Within DFT (PBEsol), a tin dopant on a gallium site (site 1 of 2) in In2Ga3AlAs6 in P2 (1 of 6 replaced) (remark: doubtful) is found to have a ΔE_sub of 1.01 eV.